Within r2SCAN+rVV10 with HSE06 band edges, the RbAlF<sub>4</sub> (001) (P4/mbm)/SrCO<sub>3</sub> (101) (Pnma) heterointerface is found to have a VBM of RbAlF<sub>4</sub> relative to SrCO<sub>3</sub> of -1.76 eV and a CBM of RbAlF<sub>4</sub> relative to SrCO<sub>3</sub> of 1.50 eV.
Within r2SCAN+rVV10, Mg (0001)/KBr (001) (rock salt type) (remark: this method failed a lab check: a work of adhesion's change between two substrates) is found to have a work of separation of 0.200 J/m2, a W<sub>adh</sub> (upper limit 2 × metal surface energy) of 0.203 J/m2 and a contact angle (CA) of 134 degrees.
Mn<sub>3</sub>Co/a-ZrO<sub>2</sub> was studied in r2SCAN with HSE06 band edges (remark: a learned potential made the glass; doubtful), where its p-SBH equals 3.70 eV.
Within r2SCAN, a W contact to BP (001) is found to have an energy per unit interface area of 1.46 J/m2.
Within r2SCAN, Hf<sub>3</sub>Tl/a-ZrO<sub>2</sub> (remark: a learned potential made the glass; this method failed a lab check: effective work function on HfO₂) is found to have an EWF of 3.74 eV.
SrCN<sub>2</sub> (01-12) (R-3m) on a ZnO (11-20) (P6<sub>3</sub>mc) substrate was studied in r2SCAN+rVV10, where its work of separation equals 0.884 J/m2, its shortest nearest-neighbor distance across the interface equals 2.08 Å and its dipole potential step across the interface equals -1.07 eV.
Mo0.25W0.75Te2 on MoSe2 was studied in r2SCAN+rVV10 with HSE06 band edges (remark: this method failed a lab check: barrier for holes), where its VBM of MoSe<sub>2</sub> relative to Mo<sub>0.25</sub>W<sub>0.75</sub>Te<sub>2</sub> equals -0.727 eV.
As measured, SiO2 (phase not stated) has a density of 2.65 g/cm³ (crystalline) and a cohesive energy of 445.8 kcal/mol (atomization energy per formula unit). Within r2SCAN, SiO<sub>2</sub> (I-42d, No. 122) is found to have a calculated density of 2.23 g/cm^3, a decomposition energy (negative if stable) of 6 meV/atom and a cohesive energy per atom of 6.47 eV per atom.
Cu<sub>2</sub>Al<sub>3</sub> (P-3m1, No. 164) was studied in r2SCAN, where its bulk elastic modulus equals 117 GPa.
Within r2SCAN+rVV10, Ta<sub>2</sub>N (10-10) (P-31m) on a Pt<sub>3</sub>Ge (101) (I4/mcm) substrate is found to have a work of separation of 3.92 J/m2, a shortest nearest-neighbor distance across the interface of 2.17 Å and a Φ(Ta<sub>2</sub>N) − Φ(Pt<sub>3</sub>Ge) of -1.18 eV.
TiGe<sub>2</sub> (010) (Fddd) on a Cu<sub>3</sub>Al (100) (Pmmn) substrate was studied in r2SCAN+rVV10, where its work of separation equals 2.40 J/m2, its shortest nearest-neighbor distance across the interface equals 2.34 Å and its Φ(TiGe<sub>2</sub>) − Φ(Cu<sub>3</sub>Al) equals -0.279 eV.
the PbF<sub>2</sub> (110) (Fm-3m)/AgGaS<sub>2</sub> (101) (I-42d) heterointerface was studied in r2SCAN+rVV10 with HSE06 band edges, where its VBM of PbF<sub>2</sub> relative to AgGaS<sub>2</sub> equals -2.32 eV and its CBM of PbF<sub>2</sub> relative to AgGaS<sub>2</sub> equals 0.842 eV.